{"compound": "surface reaction Rh(acac)2(ads) + H(ads) → Rh(acac)(ads) + Hacac(ads) on Rh(100)", "system": "Hacac: acetylacetone (enol), acac: acetylacetonate", "method": "harmonic transition-state theory on optB88-vdW//rev-vdW-DF2", "remark": "the same calculation in rev-vdW-DF2 missed its lab check on barriers; the saddle is only one stage's, and another may be higher; DFT didn't follow the whole path", "log10 of the forward rate constant in s⁻¹ (200 °C, per site at unit coverages)": 1.7, "log10 of the forward rate constant in s⁻¹ (300 °C, per site at unit coverages)": 3.7, "log10 of the forward rate constant in s⁻¹ (400 °C, per site at unit coverages)": 5.2, "log10 of the backward rate constant in s⁻¹ (300 °C, per site at unit coverages)": 3.8}
{"compound": "SiHCl3* dissociation into SiHCl2* and Cl* on Si-terminated TaSi2(10-12) with 17.7 preadsorbed Ta atoms per nm²", "system": "slab area 1.53 × 10⁻¹⁴ cm² per cell", "method": "harmonic transition-state theory on r2SCAN+rVV10//rev-vdW-DF2", "remark": "the same calculation in rev-vdW-DF2 missed its lab check on clean surfaces' barriers; an adsorbed state may be short-lived; it may split as it lands; the layer has a lower arrangement that the search missed; the saddle is mainly another motion than the bond's breaking; further bonds break past the saddle", "log10 of the forward rate constant in s⁻¹ (200 °C)": 12.5, "log10 of the forward rate constant in s⁻¹ (300 °C)": 12.6, "log10 of the forward rate constant in s⁻¹ (400 °C)": 12.7}
{"compound": "reaction Ru(CH2CHCHCH2)(PhEt)* → Ru(PhEt)* + CH2CHCHCH2* on Ru(0001) precovered with 7.5 CO per nm²", "system": "1.59 nm² cell, PhEt: ethylbenzene", "method": "harmonic transition-state theory on r2SCAN+rVV10//rev-vdW-DF2", "remark": "the same calculation in rev-vdW-DF2 missed its lab check on clean surfaces' barriers; an adsorbate's ring lies on the surface, and has nearly left its metal; an adsorbed state may be short-lived; a lower path may have been missed; only an estimate, as no saddle converged; may be too fast, as any rise to the separated fragments isn't counted", "log10 of the forward rate constant in s⁻¹ (200 °C)": -7.5, "log10 of the forward rate constant in s⁻¹ (300 °C)": -3.1, "log10 of the forward rate constant in s⁻¹ (400 °C)": 0.0}
{"compound": "the reaction H2* + I* → HI* + H* on Si-terminated ZrSi2(021) (axes c < a < b)", "method": "harmonic transition-state theory on optB88-vdW//rev-vdW-DF2", "remark": "the same calculation in rev-vdW-DF2 missed its lab check on barriers", "log10 of the forward rate constant in s⁻¹ (200 °C, per site at unit coverages)": -1.5, "log10 of the forward rate constant in s⁻¹ (300 °C, per site at unit coverages)": 0.9, "log10 of the forward rate constant in s⁻¹ (400 °C, per site at unit coverages)": 2.6, "log10 of the backward rate constant in s⁻¹ (300 °C, per site at unit coverages)": 8.7}
{"compound": "elementary step Al(C2H5)2* + RuCl2(CO)3* → Al(C2H5)2Cl* + RuCl(CO)3* on Al/Ru-terminated RuAl(110)", "method": "harmonic transition-state theory on optB88-vdW//rev-vdW-DF2", "remark": "the same calculation in rev-vdW-DF2 missed its lab check on barriers; a much lower path may exist; only an estimate, as no saddle converged", "log10 of the forward rate constant in s⁻¹ (200 °C, per site at unit coverages)": 0.7, "log10 of the forward rate constant in s⁻¹ (300 °C, per site at unit coverages)": 2.8, "log10 of the forward rate constant in s⁻¹ (400 °C, per site at unit coverages)": 4.2, "log10 of the backward rate constant in s⁻¹ (300 °C, per site at unit coverages)": -3.3}
{"compound": "AlH3* + CuI* → AlH3I* + Cu* step on the (001) facet of the η2 phase of CuAl with Al/Cu termination, Miller indices referred to axes b < c < a", "method": "harmonic transition-state theory on optB88-vdW//rev-vdW-DF2", "remark": "the same calculation in rev-vdW-DF2 missed its lab check on barriers", "log10 of the forward rate constant in s⁻¹ (200 °C, per site at unit coverages)": 4.0, "log10 of the forward rate constant in s⁻¹ (300 °C, per site at unit coverages)": 5.4, "log10 of the forward rate constant in s⁻¹ (400 °C, per site at unit coverages)": 6.3, "log10 of the backward rate constant in s⁻¹ (300 °C, per site at unit coverages)": 8.5}
{"compound": "reaction Ni(Me-amd)2* → Ni(CH3NC(CH3)NCH2)(Me-amd)* + H* on Ni/Si-terminated NiSi(010) (axes b < a < c)", "system": "Me-amd: N,N'-dimethylacetamidinate", "method": "harmonic transition-state theory on optB88-vdW//rev-vdW-DF2", "remark": "the same calculation in rev-vdW-DF2 missed its lab check on barriers; the surface itself rearranges; the barrier may be too low, as DFT didn't follow the whole path", "log10 of the forward rate constant in s⁻¹ (200 °C)": 4.2, "log10 of the forward rate constant in s⁻¹ (300 °C)": 5.8, "log10 of the forward rate constant in s⁻¹ (400 °C)": 6.9, "log10 of the backward rate constant in s⁻¹ (300 °C, per site at unit coverages)": 1.3, "log10 of the reaction probability per collision from the gas (300 °C)": 0.0}
{"compound": "reaction Al(CH3)2(Cp)* → Al(CH3)(Cp)* + CH3* on Al/Cu-terminated θ-CuAl2(101)", "method": "harmonic transition-state theory on r2SCAN+rVV10//rev-vdW-DF2", "remark": "the same calculation in rev-vdW-DF2 missed its lab check on barriers", "log10 of the forward rate constant in s⁻¹ (200 °C)": 11.1, "log10 of the forward rate constant in s⁻¹ (300 °C)": 11.3, "log10 of the forward rate constant in s⁻¹ (400 °C)": 11.5, "log10 of the backward rate constant in s⁻¹ (300 °C, per site at unit coverages)": 8.6, "log10 of the reaction probability per collision from the gas (300 °C)": 0.0}
{"compound": "reaction CH* → C* + H* on Al-terminated γ-TiAl(110) precovered with 15.3 Al per nm²", "system": "slab area 1.37 × 10⁻¹⁴ cm² per cell", "method": "harmonic transition-state theory on r2SCAN+rVV10//rev-vdW-DF2", "remark": "the same calculation in rev-vdW-DF2 missed its lab check on clean surfaces' barriers; the slab's lower magnetic state isn't used", "log10 of the forward rate constant in s⁻¹ (200 °C)": -2.3, "log10 of the forward rate constant in s⁻¹ (300 °C)": 0.4, "log10 of the forward rate constant in s⁻¹ (400 °C)": 2.4, "log10 of the backward rate constant in s⁻¹ (300 °C, per site at unit coverages)": -3.4}
{"compound": "reaction Ir(hfac)(CO)2* + O* → Ir(hfac)(CO)* + CO2* on Ir(211)", "system": "hfac: hexafluoroacetylacetonate", "method": "harmonic transition-state theory on r2SCAN+rVV10//rev-vdW-DF2", "remark": "the same calculation in rev-vdW-DF2 missed its lab check on barriers; only an estimate, as no saddle converged", "log10 of the forward rate constant in s⁻¹ (200 °C, per site at unit coverages)": -7.3, "log10 of the forward rate constant in s⁻¹ (300 °C, per site at unit coverages)": -3.7, "log10 of the forward rate constant in s⁻¹ (400 °C, per site at unit coverages)": -1.2, "log10 of the backward rate constant in s⁻¹ (300 °C, per site at unit coverages)": 1.3}
{"compound": "reaction of adsorbed MoOF4 with adsorbed Al to give adsorbed MoOF3 and adsorbed AlF on Mo(110) pre-covered with 14.3 Al atoms per nm²", "system": "slab area 1.12 × 10⁻¹⁴ cm² per cell", "method": "harmonic transition-state theory on optB88-vdW//rev-vdW-DF2", "remark": "the same calculation in rev-vdW-DF2 missed its lab check on clean surfaces' barriers; an adsorbed state may be short-lived; it may split as it lands; the saddle has no imaginary mode on a rigid slab; may be too fast, as any rise to the separated fragments isn't counted", "log10 of the forward rate constant in s⁻¹ (200 °C, per site at unit coverages)": 6.3, "log10 of the forward rate constant in s⁻¹ (300 °C, per site at unit coverages)": 7.4, "log10 of the forward rate constant in s⁻¹ (400 °C, per site at unit coverages)": 8.2}
{"compound": "the reaction WBr5* + B* → WBr4* + BBr* on W(110)", "method": "harmonic transition-state theory on optB88-vdW//rev-vdW-DF2", "remark": "the same calculation in rev-vdW-DF2 missed its lab check on barriers; close to its periodic image, so may depend on the cell's size; the path's real top is probably higher; only an estimate, as no saddle converged; further bonds break past the saddle", "log10 of the forward rate constant in s⁻¹ (200 °C, per site at unit coverages)": 8.5, "log10 of the forward rate constant in s⁻¹ (300 °C, per site at unit coverages)": 9.3, "log10 of the forward rate constant in s⁻¹ (400 °C, per site at unit coverages)": 9.8, "log10 of the backward rate constant in s⁻¹ (300 °C, per site at unit coverages)": 5.1}
{"compound": "reaction dmap* → CH3N(CH3)CH2C(CH3)O* + H* on Al-terminated Ni2Al3(10-11)", "system": "dmap: 1-dimethylamino-2-propoxide", "method": "harmonic transition-state theory on RPBE//rev-vdW-DF2", "remark": "the barrier may be too low, as DFT didn't follow the whole path", "log10 of the forward rate constant in s⁻¹ (200 °C)": -1.8, "log10 of the forward rate constant in s⁻¹ (300 °C)": 0.9, "log10 of the forward rate constant in s⁻¹ (400 °C)": 2.8, "log10 of the backward rate constant in s⁻¹ (300 °C, per site at unit coverages)": 0.2}
{"compound": "the reaction Si2Cl6* → 2 SiCl3* on Co/Si-terminated CoSi(100) precovered with 13.7 Si per nm²", "system": "1.17 nm² cell", "method": "harmonic transition-state theory on optB88-vdW//rev-vdW-DF2", "remark": "the same calculation in rev-vdW-DF2 missed its lab check on clean surfaces' barriers; the barrier may be too low, as DFT didn't follow the whole path; DFT didn't follow the whole path; may be too fast, as any rise to the separated fragments isn't counted", "log10 of the forward rate constant in s⁻¹ (200 °C)": 7.1, "log10 of the forward rate constant in s⁻¹ (300 °C)": 8.1, "log10 of the forward rate constant in s⁻¹ (400 °C)": 8.7, "log10 of the reaction probability per collision from the gas (300 °C)": -2.4}
{"compound": "decomposition of adsorbed CH3CCHC to adsorbed CH2CCHC and adsorbed H on silicon-terminated HfSi(210) (indexed with b < c < a)", "method": "harmonic transition-state theory on optB88-vdW//rev-vdW-DF2", "remark": "the same calculation in rev-vdW-DF2 missed its lab check on barriers", "log10 of the forward rate constant in s⁻¹ (200 °C)": 4.5, "log10 of the forward rate constant in s⁻¹ (300 °C)": 6.0, "log10 of the forward rate constant in s⁻¹ (400 °C)": 7.1, "log10 of the backward rate constant in s⁻¹ (300 °C, per site at unit coverages)": 7.9}
{"compound": "the reaction Al(CH3CH(CH2)CH3)3* → Al(CH3CH(CH2)CH3)2* + CH3CH(CH2)CH3* on Al/Sc-terminated Al3Sc(111) precovered with 2.0 acac per nm²", "system": "2.03 nm² cell, acac: acetylacetonate", "method": "harmonic transition-state theory on RPBE//rev-vdW-DF2", "remark": "the layer rearranges into a higher form than its reference, and a lower one may exist; may be too fast, as any rise to the separated fragments isn't counted; the reactant is unbound in this method, so this means little", "log10 of the forward rate constant in s⁻¹ (200 °C)": 13.0, "log10 of the forward rate constant in s⁻¹ (300 °C)": 13.1, "log10 of the forward rate constant in s⁻¹ (400 °C)": 13.1}
{"compound": "bond-breaking step SiHOCH(CH3)2* → CH3CH(CH3)O* + SiH* on C54-TiSi2(131) (a < b < c) terminated in Si/Ti", "method": "harmonic transition-state theory on optB88-vdW//rev-vdW-DF2", "remark": "the same calculation in rev-vdW-DF2 missed its lab check on barriers", "log10 of the forward rate constant in s⁻¹ (200 °C)": 11.7, "log10 of the forward rate constant in s⁻¹ (300 °C)": 11.9, "log10 of the forward rate constant in s⁻¹ (400 °C)": 12.0, "log10 of the backward rate constant in s⁻¹ (300 °C, per site at unit coverages)": 7.8}
{"compound": "reaction cyclo[C(CH)CCCHCH]* → CHCCHCHCC* on Al-terminated D023-ZrAl3(110)", "method": "harmonic transition-state theory on rev-vdW-DF2", "remark": "this method missed its lab check on barriers", "log10 of the forward rate constant in s⁻¹ (200 °C)": -3.3, "log10 of the forward rate constant in s⁻¹ (300 °C)": -0.4, "log10 of the forward rate constant in s⁻¹ (400 °C)": 1.6, "log10 of the backward rate constant in s⁻¹ (300 °C)": 4.7}
{"compound": "decomposition of surface-bound SiH3CH3 to surface-bound SiH2CH3 and H on Si-terminated PtSi(011) (b < a < c) bearing an F precoverage of 7.6 per nm²", "system": "slab area 1.58 × 10⁻¹⁴ cm² per cell", "method": "harmonic transition-state theory on optB88-vdW//rev-vdW-DF2", "remark": "the same calculation in rev-vdW-DF2 missed its lab check on clean surfaces' barriers; the surface itself rearranges; the layer rearranges into a lower form than its reference; it may split as it lands; the layer has a lower arrangement that the search missed; the saddle has no imaginary mode on a rigid slab; counts from the reactant's rearranged layer; the top may be too high, as its layer is in a higher form than the reactant's; may include a further rebuilding of the surface", "log10 of the forward rate constant in s⁻¹ (200 °C)": 4.6, "log10 of the forward rate constant in s⁻¹ (300 °C)": 5.9, "log10 of the forward rate constant in s⁻¹ (400 °C)": 6.8}
{"compound": "reaction (Cp)* → cyclo[CCHCHCHCH]* + H* on Si-terminated NiSi2(111) precovered with 7.8 O per nm²", "system": "slab area 1.15 × 10⁻¹⁴ cm² per cell", "method": "harmonic transition-state theory on rev-vdW-DF2", "remark": "this method missed its lab check on clean surfaces' barriers; the surface itself rearranges; the layer rearranges into a lower form than its reference; the layer has a lower arrangement that the search missed; counts from the reactant's rearranged layer; the search may have missed a lower arrangement of the layer; may include a further rebuilding of the surface; may be too fast, as any rise to the separated fragments isn't counted", "log10 of the forward rate constant in s⁻¹ (200 °C)": -1.8, "log10 of the forward rate constant in s⁻¹ (300 °C)": 0.9, "log10 of the forward rate constant in s⁻¹ (400 °C)": 2.8}
{"compound": "the reaction Ni(CO)2* → Ni(CO)* + CO* on Al-terminated NiAl(100)", "method": "harmonic transition-state theory on optB88-vdW//rev-vdW-DF2", "remark": "the same calculation in rev-vdW-DF2 missed its lab check on barriers", "log10 of the forward rate constant in s⁻¹ (200 °C)": 6.0, "log10 of the forward rate constant in s⁻¹ (300 °C)": 7.2, "log10 of the forward rate constant in s⁻¹ (400 °C)": 8.0, "log10 of the backward rate constant in s⁻¹ (300 °C, per site at unit coverages)": 4.9}
{"compound": "conversion of the ring species cyclo[CH(O)CH2CH2CHCHCH2CH2CH]* to cyclo[C(O)CH2CH2CHCHCH2CH2CH]* with release of H* onto Pt(111)", "method": "harmonic transition-state theory on optB88-vdW//rev-vdW-DF2", "remark": "the same calculation in rev-vdW-DF2 missed its lab check on barriers; the barrier may be far too high, as the top wasn't joined to the reactant; no saddle, as the path falls straight to the products", "log10 of the forward rate constant in s⁻¹ (200 °C)": 11.1, "log10 of the forward rate constant in s⁻¹ (300 °C)": 11.5, "log10 of the forward rate constant in s⁻¹ (400 °C)": 11.9, "log10 of the backward rate constant in s⁻¹ (300 °C, per site at unit coverages)": 2.8}
{"compound": "SiHCl3* dissociation into SiHCl2* and Cl* on Si-terminated Mo3Si(110) with 5.9 preadsorbed I atoms per nm²", "system": "slab area 1.35 × 10⁻¹⁴ cm² per cell", "method": "harmonic transition-state theory on optB88-vdW//rev-vdW-DF2", "remark": "the same calculation in rev-vdW-DF2 missed its lab check on clean surfaces' barriers; the layer rearranges into a higher form than its reference, and a lower one may exist; only an estimate, as no saddle converged", "log10 of the forward rate constant in s⁻¹ (200 °C)": -10.6, "log10 of the forward rate constant in s⁻¹ (300 °C)": -6.8, "log10 of the forward rate constant in s⁻¹ (400 °C)": -4.1, "log10 of the reaction probability per collision from the gas (300 °C, if the layer doesn't block it)": -19.5}
{"compound": "reaction SiCl* → Cl* + Si* on Si-terminated NbSi2(10-12) precovered with 3.9 N per nm²", "system": "slab area 1.53 × 10⁻¹⁴ cm² per cell", "method": "harmonic transition-state theory on rev-vdW-DF2", "remark": "this method missed its lab check on clean surfaces' barriers; the surface itself rearranges; the layer has a lower arrangement that the search missed; the search may have missed a lower arrangement of the layer", "log10 of the forward rate constant in s⁻¹ (200 °C)": 8.2, "log10 of the forward rate constant in s⁻¹ (300 °C)": 8.9, "log10 of the forward rate constant in s⁻¹ (400 °C)": 9.4}